freestanding (111)-oriented ZrO₂ thin film 10 cation layers thick, cut from the ferroelectric orthorhombic Pca2_1 phase, polar direction c, 46 Å² surface cell with 1 H⁺ attached to the negative face and 1 OH⁻ to the positive face by r2SCAN+rVV10 (remark: not checked against measurements) -> mean d(M–O_2c) at the P⁻ surface 2.01 Å, mean Bader charge on O atoms coordinated to 2 cations on the negatively poled surface -1.28 e, mean d(M–O_3c) at the P⁻ surface 2.16 Å, mean Bader charge on O atoms coordinated to 3 cations on the negatively poled surface -1.34 e, mean d(M–O_4c) at the P⁻ surface 2.19 Å, mean Bader charge on O atoms coordinated to 4 cations on the negatively poled surface -1.34 e